Computed values

crystal  space group  case  method  remark  result
wurtzite AlN  P63mc  Be on Al's site next to a vacancy of Al, charge -1, spin 3/2, about Cs symmetry, nucleus: Al with 4 N at 1.87 to 1.91 Å, 1.87 Å from the atom with the most spin, mean of 2 alike  PBEsol on HSE06 geometries  a state with opposed spins is lower; the ground state is unsure; the sign means little, as η is near 1  e²qQ/h of ²⁷Al 4.66 MHz
corundum (Al2O3)  -  interstitial Cu atom complexed with a substitutional Mg impurity at the Al site, charge +1, spin 1/2, about C1 symmetry, nucleus: Al with 6 O at 1.82 to 1.98 Å and 1 Cu at 2.26 Å, 2.26 Å from the atom with the most spin  DD-PBE0 on HSE06 geometries  -  e²qQ/h of ²⁷Al -1.75 MHz; atomic spin population (Voronoi partitioning) -0.003 electrons